KYMo3O8 in R-3m, no. 166 by r2SCAN+rVV10 → incompressibility 120 GPa